{"formula": "K2Au3Te3", "sg": "P-62m", "xc": "r2SCAN", "bulk modulus [GPa]": 28}
{"formula": "YRhTe", "sg": "F-43m", "xc": "r2SCAN+rVV10", "bulk modulus [GPa]": 110}